{"formula": "C20H34N6NiO4", "sg": "P-1", "xc": "r2SCAN+rVV10", "bulk modulus B [GPa]": 16}
{"formula": "TiCo2Rh", "sg": "P4/mmm", "xc": "DFT-r2SCAN", "site-projected magnetic moment of Ti [μB]": -0.38, "site-projected magnetic moment of Co [μB]": 1.72, "site-projected magnetic moment of Rh [μB]": 0.08}
{"formula": "Ba2RhPt3As4", "sg": "P-4m2", "xc": "DFT-r2SCAN", "Re ε_r at 633 nm wavelength": -3.4, "imaginary part of the dielectric function at 633 nm": 10}
{"formula": "CoSb2S2O4F12", "sg": "P-1", "xc": "DFT-HSE06", "theoretical direct band gap [eV]": 4.38, "theoretical E_g (with SOC) [eV]": 4.37}
{"formula": "Ag2Cu2Cl7", "sg": "P-1", "xc": "r2SCAN+U+rVV10", "volume per atom [Å^3/atom]": 24.1}
{"formula": "Y5BSe4", "sg": "I4/m", "xc": "DFT-r2SCAN", "average atomic basin volume of yttrium from Bader analysis [Å³]": 15.9, "average atomic basin volume of boron from Bader analysis [Å³]": 27.1, "average atomic basin volume of selenium from Bader analysis [Å³]": 31.5}
{"formula": "Y3P2S", "sg": "Immm", "xc": "DFT-r2SCAN", "Re ε_r at 633 nm wavelength": 6.7, "imaginary part of the dielectric function at 633 nm": 1.8}
{"formula": "K2InCl4F", "sg": "P4/mmm", "xc": "r2SCAN+rVV10", "V_zz(K) [×10²¹ V/m²]": -0.40, "η_Q(K)": 0.95, "size of the K NMR quadrupolar coupling C_Q [MHz]": 0.590, "highest K NQR frequency [MHz]": 0.336, "V_zz(In) [×10²¹ V/m²]": 5.50, "η_Q(In)": 0.00}
{"formula": "Sc4RuZn3", "sg": "P4/mmm", "xc": "DFT-r2SCAN", "reflectance at a wavelength of 450 nm [%]": 46, "reflectance at a wavelength of 550 nm [%]": 45, "reflectance at a wavelength of 633 nm [%]": 49, "reflectance at a wavelength of 650 nm [%]": 50}
{"formula": "Ag3Ni2F7", "sg": "I4/mmm", "xc": "r2SCAN+U", "elastic stiffness constant C11 [GPa]": 156, "elastic stiffness constant C12 [GPa]": 51.3, "elastic stiffness constant C13 [GPa]": 62.4, "elastic stiffness constant C33 [GPa]": 149, "elastic stiffness constant C44 [GPa]": 6.6, "elastic stiffness constant C66 [GPa]": 19.5}
{"formula": "FeHfF6", "sg": "Immm", "xc": "r2SCAN+U", "pressure coefficient of the band gap dE_g/dP [meV/GPa]": -18.6, "theoretical bandgap volume deformation potential α_V [eV]": 1.56, "theoretical direct band gap deformation potential ∂E_g,dir/∂ln V [eV]": 1.38, "d ln μ/d ln V of the magnetic moment μ": 0.00, "B [GPa]": 84.1}
{"formula": "HfNbFe2", "sg": "Fm-3m", "xc": "DFT-r2SCAN", "Im ε_inter at ħω = 0.5 eV": 70, "Im ε_inter at ħω = 0.75 eV": 46, "Im ε_inter at ħω = 1 eV": 31, "Im ε_inter at ħω = 1.25 eV": 29, "Im ε_inter at ħω = 1.5 eV": 27, "Im ε_inter at ħω = 2 eV": 29}